Computed values

yttrium silver telluride YAgTe₂ (Amm2) by r²SCAN+rVV10 -> ΔEf -1.0 eV/atom
Au₃La₄O₄Cl (Amm2) by r2SCAN -> ΔEf -2.7 eV/atom
Ti3SnCN (P-3m1) by r2SCAN -> ΔEf -1.1 eV/atom
potassium neptunium chloride KNpCl₆ (P3̄1c) by r²SCAN+rVV10 -> ΔEf -2.0 eV/atom